Computed values

crystal	space group	case	functional	result
Ge3SSeTe(010)	Cm, #8	film 5.9 angstroms in thickness	r2SCAN meta-GGA	calculated E_gap 0.66 eV
Hf3Sn5B4N4	Cm	-	MS0	electronic density of states near the Fermi level (within about 0.4 eV) 0.290 states/eV per atom